DFT results

| formula | symmetry | system | functional | bulk modulus B [GPa] |
|---|---|---|---|---|
| Pt2Pd2Si3Ge | Pm | - | PET-OMat-S (machine-learned potential) | 150 |
| B2NP | R3m | - | GGA-PBE | 213 |
| Ni3GeSi2 | Pmm2 | - | MACE-MPA-0 (machine-learned potential) | 167 |
| RhAl | Pm-3m | on the lattice of CoAl | GGA-PBEsol | 407 |
| TiLi2Al | Fm-3m | - | MACE-MPA-0 (machine-learned potential) | 53 |
| AgTlSe2 | P3m1 | - | GGA-PBE | 38 |
| FePtNi2 | Pmm2 | - | EAM (force field) | 181 |
| ordered CdS0.5Se0.5 | P4/mmm | - | GGA-PBEsol | 79 |